- NaZn2InS4 (R-3m, #166): DFT (r2SCAN) formation energy -1.02 eV per atom
- Mg2RuZn (Fm-3m, #225): r2SCAN, for the best-conducting or the mean polarisation energy of the lowest plasmon for the best-conducting or the mean polarisation 14.09 eV
- RbTlTe3 (C2/c, #15): r2SCAN+rVV10 magnetic moment 0.00 μB per atom
- SrZn2 (P6/mmm): DFT (r2SCAN) formation energy -0.25 eV per atom
- Sr2I3Br (P2_1, #4): r2SCAN+rVV10 (remark: without LO-TO splitting) highest zone-center phonon 140 cm⁻¹
- Cs2HgO (R3m, #160): r2SCAN+rVV10 density 6.10 g/cm³, energy above competing phases 77 meV/atom, cohesive energy 2.14 eV/atom
- Y2Zn3Si (P3m1, #156): DFT (PBEsol) phonon-limited resistivity at 300 K along the best direction 31.71 μΩ cm, ratio of the highest to the lowest resistivity by direction 10.17, phonon-limited resistivity at 77 K by Ziman's formula 7.40 μΩ cm, rise of the phonon-limited resistivity with temperature at 300 K 0.36 % per K, Drude lifetime of the electrons at 300 K 12.5 fs, plasma energy in PBEsol 2.94 eV
- Rb2NiF5 (P4/mmm, #123): r2SCAN+U calculated band gap 1.90 eV
- Tl3PO3S (P6_3, #173): r2SCAN+rVV10 magnetic moment 0.00 μB per atom
- Ti2TaC3 (P-3m1, #164): DFT (r2SCAN) magnetic moment 0.00 μB per atom
- MgH2 (Pa-3, #205), temperature: 300, carriers: holes, doping: 19: phonons at Γ and the response to a field (r2SCAN+rVV10) static permittivity, as AMSET was given it 23.1, polar phonon's effective energy 75 meV
- tetragonal TlSe, temperature: 300: r2SCAN+rVV10 lattice thermal conductivity in its best direction at 300 K by the Boltzmann equation in r2SCAN 0.97 W/(m K), lattice thermal conductivity in its worst direction at 300 K by the Boltzmann equation in r2SCAN 0.37 W/(m K), ratio of the best direction's lattice thermal conductivity to the worst's at 300 K by the Boltzmann equation in r2SCAN 2.61, mean lattice thermal conductivity with one isotope of each element at 300 K by the Boltzmann equation in r2SCAN 0.57 W/(m K), mean width of the phonons, as a share of their frequency, in r2SCAN with dispersion forces at 300 K 7.0 %, share of the lattice thermal conductivity that is tunnelling between modes in r2SCAN with dispersion forces at 300 K 13 %